First-principles data

iridarsenite (IrAs2) in P21/c (on the r2SCAN structure) was studied in evGW0, where its calculated band-gap energy equals 1.26 eV. When it is measured, the optical gap is 1.0 eV (298 K, approximate).
Within DFT (LDA), Gd(NO3)(OH)2 in P21 is found to have a calculated band-gap energy of 3.37 eV.
jeppeite (potassium hexatitanate) in C2/m (on the r2SCAN structure) was studied in LC-ωPBE, where its calculated band-gap energy equals 9.93 eV. Experiment gives it a band gap of 3.5 eV (powder).
Within PBE0, germanium-I is found to have a calculated band-gap energy of 1.30 eV.